Formula; Symmetry; System; Functional; Average lateral strain [%]
TiMo3Fe8; P3m1; -0.5% uniaxial strain along [0001]; DFT-LDA; 0.149